First-principles data

Within DFT (r2SCAN), AlOs [Pm3̄m] is found to have a DOS_bulk(EF) of 0.623 states/(eV atom). platinum dialuminide (PtAl₂) [Fm3̄m] was studied in DFT (r2SCAN), where its DOS_bulk(EF) equals 0.376 states/(eV atom). Within PBEsol on rescaled r²SCAN geometries, Re [P63/mmc] is found to have a DOS_bulk(EF) of 0.742 states/(eV atom).